HSE06 gives Hf substituting for Sc in SrScSb (P4/nmm) (1 in 8) a substitution energy of 0.86 eV. HISS gives La3RuSn (P21/m) a density of states within about 0.2 eV of the Fermi level of 0.583 states/eV per atom. EAM (force field) predicts that the (110) surface of Fe4Pt3Ni (P4/mmm) (3.8 Å film) has a surface energy of 2.52 J/m2. r²SCAN gives a Ni-for-Au substitution (NiAu) in Y3AuZn2 (P-3m1) (1 out of 6) a density of states within about 0.4 eV of the Fermi level of 0.654 states/eV per atom. PET-OMAD-S (machine-learned potential) predicts that Ag2SnSTe2 (Cmc21) has a formation energy of -0.10 eV/atom. r²SCAN predicts that a Sn-for-Ge substitution (SnGe) in Si7C5Ge2 (Imm2) (1 out of 4) has a substitution energy of 0.94 eV. HSE06 gives a Te-for-Bi substitution (TeBi) in RbMgBi (P4/nmm) (1 out of 8) (remark: doubtful: it includes the strain energy of another functional's geometry) a substitution energy of -0.25 eV. r²SCAN gives a neutral Zn-on-Mg antisite (next to 8 Mg and 4 Zn) in Mg5ZnIn2 (C2/m) (32-atom cell) a density of states within about 0.4 eV of the Fermi level of 0.356 states/eV per atom.